{"compound": "NiAsP", "space_group": "Pmn21, orthorhombic", "method": "DFT-r2SCAN", "shear modulus μ [GPa]": 79.2, "Young modulus [GPa]": 199, "transverse contraction ratio": 0.26, "density [g/cm^3]": 6.09, "incompressibility K [GPa]": 138, "A^U": 1.1}
{"compound": "Al3Ga4AgLa2", "space_group": "P-4m2, tetragonal", "method": "DFT-r2SCAN", "shear modulus μ [GPa]": 42.1, "Young modulus [GPa]": 107, "transverse contraction ratio": 0.27, "density [g/cm^3]": 6.01, "incompressibility K [GPa]": 77.3, "A^U": 0.11}
{"compound": "K2TlPaSe4", "space_group": "P2/m", "method": "r²SCAN+rVV10", "shear modulus μ [GPa]": 17.7, "Young modulus [GPa]": 44.4, "transverse contraction ratio": 0.26, "density [g/cm^3]": 5.50, "incompressibility K [GPa]": 29.9, "A^U": 0.59}
{"compound": "CuGaTeS", "space_group": "Cc", "method": "DFT-r2SCAN", "shear modulus μ [GPa]": 33.1, "Young modulus [GPa]": 85.3, "transverse contraction ratio": 0.29, "density [g/cm^3]": 5.38, "incompressibility K [GPa]": 67.3, "A^U": 0.74}